Simulation summary

| compound | system | method | remark | result |
|---|---|---|---|---|
| a bilayer of WSSe (Se-W-S from the bottom) on WSSe (S-W-Se from the bottom) sliding from AbA BaB to AbA CbC stacking | sites lettered from the bottom, anions in capitals | r²SCAN+rVV10 | not checked against measurements | peak interlayer shear stress (out of AbA BaB stacking) 612 MPa |
| parallel bilayer of GaSe-type AlS on H-MoTe2 sliding from AbA BccB to AbA CaaC stacking | anion positions in capital letters, lowest plane first, strained to remove the lattice mismatch | LDA | not checked against measurements | peak interlayer shear stress (out of AbA BccB stacking) 455 MPa |
| R-type (parallel) bilayer InSe sliding from the AbbA BccB state to the AbbA CaaC state | -2% equibiaxial strain, bottom-up stacking notation, uppercase anions | r²SCAN+rVV10 | not checked against measurements | peak interlayer shear stress 274 MPa; 2D elastic constant C11 of one layer 67.5 N/m; 2D elastic constant C12 of one layer 22.0 N/m |
| parallel bilayer BN on the sliding pathway with initial state Ab Bc and final state Ab Ca | +4% equibiaxial strain, bottom-up stacking notation, uppercase anions | r²SCAN+rVV10 | not checked against measurements | peak interlayer shear stress 306 MPa; 2D elastic constant C11 of one layer 232.9 N/m; 2D elastic constant C12 of one layer 25.3 N/m |